Calculated properties

Calculations on P substituting for O (6-fold site) in Ca2Ga2O5 (space group Ima2) (1 in 20) with PBEsol+D3(BJ) (remark: doubtful: it includes the strain energy of another functional's geometry) yield a substitution energy of 7.33 eV.

With PET-OMat-S (machine-learned potential), we obtain for strontium replacing europium in LaEuI4 (space group No. 15) (on 1 of 4 sublattice sites) a substitution energy of -0.19 eV.

With HSE06, we obtain for titanium replacing yttrium (15-fold site) in Mn5Si3-type Y5Si3 (on 1 of 20 sublattice sites) (remark: doubtful: it includes the strain energy of another functional's geometry) a substitution energy of 1.51 eV.

Calculations on C substituting for B in LaMn2BSi2 (space group P4/mmm) (1 in 4) with r2SCAN+rVV10 (remark: doubtful) yield a substitution energy of 0.29 eV.

Calculations on tin replacing indium (site 2 of 6) in In6NP3As2 (space group No. 6) (on 1 of 12 sublattice sites) with MACE-MPA-0 (machine-learned potential) yield a substitution energy of 0.38 eV.

Calculations on palladium replacing silicon in wurtz-stannite Cu2MgSiS4 (on 1 of 4 sublattice sites) with r2SCAN+rVV10 yield a substitution energy of 2.97 eV.

With LDA, we obtain for lead replacing tin in Sn3Ti5 (space group No. 193) (on 1 of 12 sublattice sites) (remark: doubtful: it includes the strain energy of another functional's geometry) a substitution energy of 0.62 eV.

Calculations on arsenic replacing selenium (site 3 of 7) in Ga6In2Se7S (space group No. 156) (on 1 of 21 sublattice sites) with r2SCAN+D3(BJ) yield a substitution energy of 1.58 eV.

With PET-MAD-S 1.6 (machine-learned potential), we obtain for Zn substituting for Hg (next to 1 S and 3 Se) in Hg3SSe2 (space group Cm) (1 in 18) a substitution energy of -1.21 eV.

With r2SCAN, we obtain for selenium replacing germanium (site 1 of 2) in GeS2 (germanium disulphide) (space group No. 43) (on 1 of 12 sublattice sites) (remark: doubtful: it relaxed to a cell whose proportions differ from the given one's by over 8%) a substitution energy of 2.80 eV.

With r2SCAN, we obtain for gold replacing copper (site 5 of 5) in Cu5Pt (space group No. 8) (on 1 of 30 sublattice sites) a substitution energy of 0.24 eV.

With r2SCAN+rVV10, we obtain for scandium replacing tungsten in β-tungsten silicide (on 1 of 9 sublattice sites) a substitution energy of -0.35 eV.